## 4H-SiC, Cu_Si, 4H polytype, 1×10²⁰ cm⁻³ neutral defects on hexagonal Si sites, 3 unpaired electrons each, orientational average
r²SCAN + T-matrix and Boltzmann transport results
remark: this method missed its lab check; leaves out scattering by the defect's spin or reorientation
κ_lat(200 K): 343 W/(m·K)
κ_lat(400 K): 142 W/(m·K)
κ_lat(600 K): 96.1 W/(m·K)

## cubic diamond (C), Siᵢ, q = -1, 1 unpaired spin, defect density 1e20 cm⁻³, without phonon-carrier scattering
HSE06 (partly with r²SCAN force constants) + T-matrix and Boltzmann transport results
remark: the same calculation in r2SCAN missed its lab check on dopants that give free carriers; leaves out scattering by the defect's spin or reorientation; from a small supercell, whose images affect the defect strongly
κ_lat(200 K): 1130 W/(m·K)
κ_lat(400 K): 483 W/(m·K)
κ_lat(600 K): 404 W/(m·K)

## rhombohedral ZnInGaO₄ (R3m), Mgᵢ, orientationally averaged, ordered configuration, 1×10²⁰ cm⁻³ defects in the +2 charge state, without scattering by free carriers
HSE06 (partly with r²SCAN force constants) + T-matrix and Boltzmann transport results
remark: the same calculation in r2SCAN missed its lab check on dopants that give free carriers; the defect's scattering is probably a little low; the real, disordered material conducts heat much less well
κ_lat(200 K): 32.2 W/(m·K)
κ_lat(400 K): 14.7 W/(m·K)
κ_lat(600 K): 9.71 W/(m·K)